Task: estimate the HSE06-D3(BJ) result for the band of the N-H stretch of hydrogen-bonded NH2 bonded to Al (one mode per cell) at the reacting site after the step N-H* + HfCl4 → N-HfCl3* + HCl on (10-10) surface of AlN with one NH2 group bonded to each outermost aluminum and one hydrogen atom to each outermost nitrogen (0.9 nm² per periodic cell) (remark: the product may have lower forms).
Answer: harmonic wavenumber 3409 cm-1

Q: What does r²SCAN with spin–orbit coupling give for Sc2RuIn in P4/mmm (remark: not checked against measurements)?
A: The electron-phonon coupling constant λ is 0.208, the transport electron-phonon coupling constant λ_tr (along a) is 0.234, the transport electron-phonon coupling constant λ_tr (along c) is 0.221 and the logarithmic average phonon energy ω_log is 15.8 meV.

Task: estimate the HSE06 on r²SCAN geometries result for a Ga atom (bonded to 4 O at 1.82 to 1.85 Å) in amorphous In-Ga-Zn oxide (In:Ga:Zn = 1:4:1) (defect-free, quenched sample 1) (remark: such values missed their lab check; a learned potential made the glass).
Answer: quadrupole coupling C_Q of ⁷¹Ga 20.3 MHz

Q: What does HSE06 give for an O vacancy paired with an Al dopant on a Zr site (VO–AlZr) in m-zirconium dioxide (most stable geometry for each charge state) (remark: the supercell may bias an open shell's anisotropy; not checked against measurements)?
A: The lowest principal value of the elastic dipole (positive if it expands the crystal) (charge 0) is -10.7 eV, the middle principal value of the elastic dipole (positive if it expands the crystal) (charge 0) is -5.5 eV and the highest principal value of the elastic dipole (positive if it expands the crystal) (charge 0) is 0.2 eV.

Task: estimate the HSE06 on r²SCAN geometries result for an In atom (bonded to 4 O and 1 H; to 5 O without the defect; 1.89 Å from the defect) at an O vacancy holding one H (charge -1; as H on metal; the missing O was bonded to 3 In and 1 Ga; nearest metals Ga at 1.6 Å, In at 2.2 Å, In at 2.4 Å, In at 2.5 Å and Ga at 3.4 Å) in amorphous oxide with a metal composition of In:Ga:Zn = 2:1:2 (remark: such values missed their lab check, which had only other elements; a learned potential made the glass; the structure isn't a minimum in HSE06; it may ionize in a larger cell; metals trap two of the electrons, and in HSE06 such forms are almost never as stable as charge +1).
Answer: quadrupole coupling C_Q of ¹¹⁵In 192 MHz

Q: What does r²SCAN+rVV10 give for the removal of one surface atom as SiCl4(g) on (010) surface of NiSi (indexed in Pnma with b as the shortest axis), initially clean, following adsorption of 10.6 chlorine atoms per nm² (1.13 nm² slab cell) (remark: not checked against measurements; a rebuilt layer, which a real surface needn't reach; an upper bound; the starting surface has a lower form)?
A: The removal energy (at the easiest site found, with any ligands taken from the surface) is 1.81 eV.

Q: What does r²SCAN+rVV10 give for the etch step (*O)3Zr(OH) + HF(g) → (*O)3ZrF + H2O(g) (HF replacing OH; Zr in place of the reacting Si atom) on hydroxylated α-cristobalite SiO2(101) (4.9 OH/nm², single silanols) (A_cell = 1.63 nm²) (remark: the saddle covers only a later part of the step)?
A: The change in the cell's outward dipole (at the transition state, from the surface before the step) is -0.09 e Å.

Q: What does harmonic transition-state theory on optB88-vdW//rev-vdW-DF2 give for the reaction Al(N(CH3)2)(C2H5)* → Al(N(CH3)2)* + C2H5* on Al-terminated γ-TiAl(110) (remark: the same calculation in rev-vdW-DF2 missed its lab check on barriers)?
A: The log10 of the forward rate constant in s⁻¹ (200 °C) is 4.7, the log10 of the forward rate constant in s⁻¹ (300 °C) is 6.3, the log10 of the forward rate constant in s⁻¹ (400 °C) is 7.4 and the log10 of the backward rate constant in s⁻¹ (300 °C, per site at unit coverages) is 13.1.

Q: What does RPBE give for chlorine at the Σ9 (221)[1-10] symmetric tilt grain boundary in bcc molybdenum (1 solute atom per 0.89 nm²) (remark: the same calculation in r2SCAN missed its lab check)?
A: The segregation energy from a substitutional site in bulk Mo (negative if bound) (most stable site) is -1.99 eV.

Task: estimate the scalar-relativistic ωB97M-V result for an isolated pair of neutral Sr and Nb atoms (lowest electronic state found, head-on collision, by centre-of-mass energy) (remark: not checked against measurements).
Answer: distance of closest approach (at 1 eV) 2.226 Å, distance of closest approach (at 3 eV) 1.987 Å, distance of closest approach (at 10 eV) 1.712 Å, distance of closest approach (at 30 eV) 1.457 Å, distance of closest approach (at 100 eV) 1.167 Å and distance of closest approach (at 300 eV) 0.909 Å

Task: estimate the r²SCAN+rVV10//rev-vdW-DF2 result for the reaction CuI* → Cu* + I* on Al-terminated θ-CuAl2(001) precovered with 10.9 Al per nm² (slab cell with a surface area of 1.46 nm²) (remark: this method puts whole depositions too far uphill; an adsorbed state may be short-lived; it may split as it lands).
Answer: reaction energy (each species adsorbed separately) -0.50 eV

Task: estimate the rev-vdW-DF2 result for the elementary step CHNH2* + * → CHNH* + H* on Ir(111) (remark: this method missed its lab check).
Answer: activation barrier from the adsorbed reactant 1.14 eV